| formula | space group | method | remark | mixing energy relative to Cu2TeS and Cu2SeS in the Cmc21 structure [meV/atom] |
|---|---|---|---|---|
| Cu8Te3SeS4 | P1, no. 1 | WC | doubtful: it includes the strain energy of another functional's geometry | 1.259 |